With PBE+D3, we obtain for a sheet of BiSbTe3 (R3m) (2 layers) a cleavage energy of 0.41 J m⁻².
Calculations on a two-dimensional crystal of Sc4COCl4 with GGA-PBEsol yield an electronic DOS in a window of about ±0.4 eV centered on the Fermi energy of 0.268 states/eV per atom.
Calculations on CdMg2ZnTe4 (Pm, #6) with rev-vdW-DF2 yield an electron effective mass of 0.13 m_0.
With r²SCAN, we obtain for TiSn3O8 (P3m1, #156) (remark: doubtful: it includes the strain energy of another functional's geometry) an enthalpy of formation of -1.84 eV atom⁻¹.